Simulation summary

Cs$_2$ScInBr$_6$ (space group No. 225) | the Bethe-Salpeter equation (on r2SCAN's bands) | exciton singlet–triplet splitting: 110.8 meV | BSE binding energy of the lowest singlet exciton: 0.475 eV
BaNiSn$_3$ (space group No. 221) | r2SCAN+rVV10 | calculated density: 6.88 g/cm^3 | cohesive energy: 3.75 eV/atom | total DOS at the Fermi energy: 0.496 per eV per atom